Simulation summary

Formula & Space group & Case & Method & Remark & Result \\
\hline
KNa2PS4 & I-42m & - & MACE-MPA-0 (machine-learned potential) & - & volume 25.7 Å3/atom \\
ZrCl3 (zirconium trichloride) & P63/mcm & +2% biaxial strain parallel to (11-20) & PBEsol & doubtful & density of states N(E) averaged over approximately EF ± 0.2 eV 0.425 states/eV per atom \\
Al2N3Sc & P63mc & constrained to the GaAl2N3 lattice & AM05 & - & direction-averaged hole mass mh (harmonic mean) 1.628 mₑ \\
Hf3N8Si3 & R3 & - & r2SCAN & - & a-axis length 9.183 Å; unit-cell edge length c 6.671 Å; ρ_calc 7.482 g/cm3; mean nearest-neighbor separation 1.795 Å \\